Calculated properties

formula & theory & shortest Rh-Rh bond length at the adsorbate/surface interface [Å] & shortest C-Rh distance (adsorbate C, surface Rh) [Å] & longest intra-adsorbate C-C bond length [Å] & maximum Rh-C bond length within the adsorbate [Å] \\
\hline
Rh(cyclo[CH2CHCHCHCHCH])(MeCp) adsorbed on Rh(111) & rev-vdW-DF2 & 2.43 & 2.11 & 1.53 & 2.11 \\